LDA predicts that InGa3As4 in Pmm2 (+0.5% equibiaxial strain in (010)) has an E(ε) − E(0) of 0.546 meV atom⁻¹ and a direction-averaged in-plane stress σ_ip (positive for tension) of 0.719 GPa. r2SCAN predicts that tetragonal silicon(IV) sulfide in I-42d (-1.6% equibiaxial strain in (001)) has an E(ε) − E(0) of 1.019 meV atom⁻¹ and a direction-averaged in-plane stress σ_ip (positive for tension) of -0.409 GPa. r²SCAN+D3(BJ)-ATM predicts that CsKAg2ZrS4 in P2 (+2.4% (010) biaxial strain, out-of-plane dimension fixed) has an E(ε) − E(0) of 5.909 meV atom⁻¹ and a direction-averaged in-plane stress σ_ip (positive for tension) of 1.333 GPa. TM predicts that WO3 (tungstia) in P-421m (-2.25% equibiaxial strain in (100)) (remark: doubtful: the cells may differ in a second way, such as a distortion that only some of them made, so their differences needn't come from the stated change) has an E(ε) − E(0) of -1.505 meV atom⁻¹.